CoMn2O4 (Cm) by r²SCAN+rVV10 => calculated band gap 0.15 eV
monoclinic Ba2Mn3O8 (C2/m, No. 12) by DFT (PBE) => calculated band gap 1.19 eV
Mo2SeI2 (P1) by HSE06 hybrid DFT => calculated band gap 1.90 eV
Rb2KYF6 (Fm-3m) by HSE06 hybrid DFT => calculated band gap 8.13 eV
Sr4Bi2O (I4mm) by HSE06 hybrid DFT => calculated band gap 1.43 eV
tetragonal K2Na2OCl2 (I4/mmm, No. 139) by HSE06 hybrid DFT => calculated band gap 3.47 eV
monoclinic Tl2Al4Te9 (C2/m, No. 12) by HSE06 hybrid DFT => calculated band gap 1.51 eV
tetragonal Rb2MgBr4 (I4/mmm, No. 139) by HSE06 hybrid DFT => calculated band gap 4.93 eV
tetragonal potassium aluminate (KAlO2) (I-42d, No. 122) by DD-r²SCANH => calculated band gap 8.14 eV
orthorhombic TiVMn (Imma, No. 74) by DFT (PBEsol) => calculated band gap 0.00 eV
Li2TlBi (Fm-3m) by r2SCAN meta-GGA => calculated band gap 0.12 eV
orthorhombic KAgO2 (Cmcm, No. 63) by HSE06 hybrid DFT => calculated band gap 2.75 eV
RbYSe2 (R-3m) by HSE06 hybrid DFT => calculated band gap 2.77 eV
cubic Cs2AgAu (Fm-3m, No. 225) by HSE06 hybrid DFT => calculated band gap 0.25 eV
WMoCr2Rh6 (Amm2) by r2SCAN meta-GGA => calculated band gap 0.00 eV
celestine (SrSO4) (Pnma) by r²SCAN+rVV10 => calculated band gap 7.01 eV
BiCoSe2S (Pnma) by r²SCAN+rVV10 => calculated band gap 0.29 eV
hexagonal ScV6Ge4As2 (P6/mmm, No. 191) by r2SCAN meta-GGA => calculated band gap 0.00 eV
orthorhombic lutetium tellurate (Lu2TeO6) (Aea2, No. 41) by HSE06 hybrid DFT => calculated band gap 2.63 eV
monoclinic CrMo2S4 (C2/m, No. 12) by r²SCAN+rVV10 => calculated band gap 0.00 eV
rhombohedral TlMn3GaO8 (R-3m, No. 166) by HSE06 hybrid DFT => calculated band gap 2.98 eV
tetragonal Tl2Mg3Te4 (P4_2/nnm, No. 134) by HSE06 hybrid DFT => calculated band gap 1.82 eV
orthorhombic MnFeCrS4 (Imma, No. 74) by r2SCAN meta-GGA => calculated band gap 0.00 eV
hexagonal Nb2C2H (P6_3/mmc, No. 194) by r2SCAN meta-GGA => calculated band gap 0.00 eV
orthorhombic lanthanum tantalate by DFT (PBEsol) => calculated band gap 3.38 eV
CaCuN (I4/mmm) by HSE06 hybrid DFT => calculated band gap 0.63 eV
cubic perovskite strontium metasilicate by DD-r²SCANH with spin-orbit coupling => calculated band gap 6.39 eV
rhombohedral SrMg(CO3)2 (R-3c, No. 167) by r2SCAN meta-GGA => calculated band gap 5.85 eV
orthorhombic Gd3Si2H4 (Cmmm, No. 65) by r2SCAN meta-GGA => calculated band gap 0.00 eV
orthorhombic Ta4W3BH (Amm2, No. 38) by HSE06 hybrid DFT => calculated band gap 0.00 eV
monoclinic LaMgBeH7 (Cm, No. 8) by r²SCANh => calculated band gap 4.16 eV
triclinic Li8Sb2O9 (P-1, No. 2) by r2SCAN meta-GGA => calculated band gap 3.38 eV